First-principles data

Pd$_{2}$B (Pnnm, #58), P on the B site, 1 of 8 replaced by r2SCAN+SOC (remark: doubtful: it includes the strain energy of another functional's geometry) → substitution energy -0.09 eV
ZrTiZnGa (I-4m2, #119) by GGA-PBEsol → density of states N(E) averaged over approximately E$_{F}$ ± 0.2 eV 0.789 states/eV per atom, average electron speed at the Fermi level 3.248 10⁵ m/s, G$_{VRH}$ 50.74 GPa, Young's modulus E in the Hill approximation 133.5 GPa, c$_{11}$ 179.1 GPa, c$_{12}$ 76.32 GPa
Mg2LaZn4 (I4/mmm) by HSE06 hybrid DFT → calculated band-gap energy 0.00 eV
W$_{2}$Mo$_{4}$C$_{5}$Si (P3m1, #156) by PET-OMat-S (machine-learned potential) → c$_{44}$ 200.4 GPa, Poisson's ratio ν$_{H}$ in the Hill approximation 0.245
Ca₂GeRhSn (C2/m, no. 12), (010) surface plane, d_slab = 4.4 Å by r2SCAN+D3(BJ) (remark: doubtful: it includes the strain energy of another functional's geometry) → E$_{surf}$ 1.22 J/m^2
ordered Mg$_{0.5}$Zn$_{0.5}$Se (P3m1, #156), neutral Se vacancy (site 4 of 6), supercell of 36 atoms by HSE06+D3(BJ) → calculated max. energy gap near E$_{F}$ 2.084 eV, calculated HOMO-LUMO gap 2.084 eV
ordered MgSn$_{0.5}$Si$_{0.5}$As$_{2}$ (I-4, #82) by DFT-LDA → directional harmonic mean hole mass ⟨1/m$_{h}$*⟩⁻¹ 0.246 mₑ
Nb2VO6 (C2/m) by r2SCAN meta-GGA → net spin moment 0.33 μ_B/atom
cubic V$_{3}$Si, As on the Si site, 1 of 8 replaced by GGA-PBEsol → density of states N(E) averaged over approximately E$_{F}$ ± 0.4 eV 1.214 states/eV per atom
Sr$_{2}$PtPd$_{3}$ (R-3m, #166), neutral Pd vacancy, supercell of 24 atoms by r2SCAN meta-GGA → mean outward displacement of first-shell atoms from the defect site 0.011 Å, maximum host-atom displacement Δr$_{max}$ 0.043 Å
TiNb$_{2}$Mo$_{3}$ (P4/mmm, #123) by rev-vdW-DF2 → density of states N(E) averaged over approximately E$_{F}$ ± 0.4 eV 1.020 states/eV per atom
CaBiS$_{2}$Cl (C2/m, #12) by MACE-MPA-0 (machine-learned potential) → formation energy per atom -1.37 eV/atom
Ti$_{5}$In (Cmmm, #65), (010) surface, 12.5 Å thick film by HSE12s → work function 3.98 eV
ZrCoZn (P31m, #157), Au on the Co site (9-fold site), 1 of 9 replaced by r2SCAN+rVV10 → density of states N(E) averaged over approximately E$_{F}$ ± 0.4 eV 0.748 states/eV per atom
Ca2MoN3 (P-1) by HSE06 hybrid DFT → calculated max. energy gap near E$_{F}$ 1.862 eV, calculated HOMO-LUMO gap 1.862 eV
ordered NiGa$_{0.8}$Al$_{0.2}$ (P4/mmm, #123), (101) surface, 8.5 Å thick film by HSE12s → density of states N(E) averaged over approximately E$_{F}$ ± 0.2 eV 0.354 states/eV per atom